Calculated properties

PBEsol gives CeZnIn (P63/mmc) (+1.5% biaxial strain in the (11-20) plane) (remark: doubtful) an electronic DOS in a window of about ±0.2 eV centered on the Fermi energy of 2.372 states/eV per atom.